V_O + 2H defect close to the orthorhombic Hf$_{0.5}$Zr$_{0.5}$O$_{2}$(100)/amorphous SiO$_{2}$ interface, at a depth of 0.7 Å in orthorhombic Hf$_{0.5}$Zr$_{0.5}$O$_{2}$, measured from interface 1
functional: HSE
remark: one site in one model; a lower state of another sort isn't counted; not checked against measurements
binding energy (positive if bound) relative to 2 separate atoms of interstitial H 6.2 Å into the orthorhombic Hf0.5Zr0.5O2 (Fermi level at mid-gap of orthorhombic Hf0.5Zr0.5O2): 0.66 eV